A B_Si-Cr_i pair in diamond cubic silicon (space group Fd-3m) (charge +1, spin 2, about Cs symmetry, nucleus: Cr with 1 B at 2.23 Å and 9 Si at 2.47 to 2.82 Å, part of the defect and with the most spin) was studied in PBEsol on HSE06 geometries (remark: transition-metal guests' couplings missed their lab check; the orbital term is left out, and may be large), where its isotropic ⁵³Cr hyperfine coupling a equals 14.3 MHz and its axial ⁵³Cr hyperfine coupling b (A∥ = a + 2b) equals 1.91 MHz.